cubic barium metastannate
functional: r2SCAN meta-GGA
calculated density: 7.16 g/cm^3
energy relative to competing phases: -36 meV atom⁻¹
cohesive energy (E_coh): 5.23 eV atom⁻¹
measured: density 7.23 g/cm³ (cubic perovskite, calculated from measured lattice constant)

Fe5Sn3 [Cmcm, #63]
functional: r2SCAN meta-GGA
calculated density: 8.51 g/cm^3
energy relative to competing phases: 113 meV atom⁻¹
cohesive energy (E_coh): 4.03 eV atom⁻¹
N(EF): 0.35 per eV per atom

Mn5Se2S3 [R-3m]
functional: r²SCAN+rVV10
calculated density: 4.89 g/cm^3
energy relative to competing phases: 15 meV atom⁻¹
cohesive energy (E_coh): 4.21 eV atom⁻¹

ScNbPt2Sn2 [I-42d, #122]
functional: DFT (PBE)
calculated density: 10.01 g/cm^3
cohesive energy (E_coh): 5.59 eV atom⁻¹

BaSi3P4S [I212121, #24]
functional: r²SCAN+rVV10
calculated density: 3.27 g/cm^3
energy relative to competing phases: 148 meV atom⁻¹
cohesive energy (E_coh): 4.33 eV atom⁻¹

LuCo2Al2 [P-3m1, #164]
functional: r2SCAN meta-GGA
calculated density: 7.07 g/cm^3
energy relative to competing phases: 271 meV atom⁻¹
cohesive energy (E_coh): 4.38 eV atom⁻¹
N(EF): 0.48 per eV per atom

Rb5Mn6Sb4As2 [I4/mmm]
functional: DFT (PBE)
calculated density: 4.11 g/cm^3
energy relative to competing phases: 100 meV atom⁻¹
cohesive energy (E_coh): 2.80 eV atom⁻¹
N(EF): 0.34 per eV per atom

NaTl3W2O8 [P-3m1, #164]
functional: r2SCAN meta-GGA
calculated density: 7.48 g/cm^3
energy relative to competing phases: 1 meV atom⁻¹
cohesive energy (E_coh): 5.19 eV atom⁻¹

UNI2 [Immm, #71]
functional: r²SCAN+rVV10
calculated density: 6.48 g/cm^3
cohesive energy (E_coh): 4.57 eV atom⁻¹

Sr5Fe6O18 [R3m, #160]
functional: r2SCAN meta-GGA
calculated density: 5.13 g/cm^3
energy relative to competing phases: 54 meV atom⁻¹
cohesive energy (E_coh): 5.11 eV atom⁻¹

K2Mo2Br5Cl3 [C2, #5]
functional: r2SCAN meta-GGA
calculated density: 3.54 g/cm^3
energy relative to competing phases: 20 meV atom⁻¹
cohesive energy (E_coh): 3.28 eV atom⁻¹

trilithium vanadate [Cmcm, #63]
functional: r²SCAN+U
calculated density: 2.59 g/cm^3
energy relative to competing phases: 12 meV atom⁻¹